Calculated properties

DFT (r2SCAN) predicts that TiOF2 (P-6m2) (element: K) has an average K binding energy at interstitial sites of 2.75 eV atom⁻¹, an average open-circuit voltage (OCV) for K insertion of 2.75 V, a volume expansion upon K insertion of 1.8 %, a potassium atoms accommodated per host formula unit of 0.33 and a decomposition energy after filling with potassium (negative if stable) of 24 meV atom⁻¹.
r2SCAN+U predicts that KFe4Pa3O12 (Amm2) (element: K) has an average K binding energy at interstitial sites of 1.15 eV atom⁻¹, an average open-circuit voltage (OCV) for K insertion of 1.15 V, a volume expansion upon K insertion of 1.3 % and a decomposition energy after filling with potassium (negative if stable) of 86 meV atom⁻¹.
r2SCAN+U gives SrVF6 (No. 225) (element: K) an average K binding energy at interstitial sites of 3.55 eV atom⁻¹, an average open-circuit voltage (OCV) for K insertion of 3.55 V, a volume expansion upon K insertion of 1.6 %, a decomposition energy after filling with potassium (negative if stable) of 64 meV atom⁻¹ and a magnitude of the volume change per added K atom of 2.4 Å^3.